crystal; space group; method; theoretical band gap [eV]
RbNaCdSnS₄; I-4, tetragonal; hybrid DFT (HSE06); 3.0
Ru₂Cu₂Co; Immm, orthorhombic; PBEsol+DMFT; 0.0